First-principles data

When a vacant N site with F introduced at the defect near the boundary between Si₃N₄ and (001)-oriented Si (at a depth of 0.1 Å in the Si from interface 1) is calculated with hybrid DFT (HSE06) (remark: one site in one model; shallow levels aren't counted), the equilibrium charge state at EF = E_VBM of Si is 2 e and the defect charge state with the Fermi level at the Si conduction band edge is 0.00 e.
We ran DFT (r2SCAN) on a Si dangling bond (backed by three Si, a centre of the Pb family) near the interface of Si(001)/SiO₂ interface, model 2 (at a depth of 1.3 Å in the Si from interface 2) (remark: one site in one model; shallow levels aren't counted) and found that its equilibrium charge state at EF = E_VBM of Si is 0.00 e and its defect charge state with the Fermi level at the Si conduction band edge is -1 e.